DFT results

GaRuSbO₆ (100) (P4₂nm, No. 102), terminated by O (out of 3 O) over 2 O (out of 3 O) and GaRuSb, from the bulk band edges by HSE06 -> E_vac − E_VBM 7.11 eV
rutile SnO2 (P42/mnm), In on Sn's site next to a vacancy of O by HSE06 (remark: at or just beyond a band edge in HSE06) -> (+/-) charge transition level above the VBM 2.84 eV, (+/-) charge transition level below the CBM 0.00 eV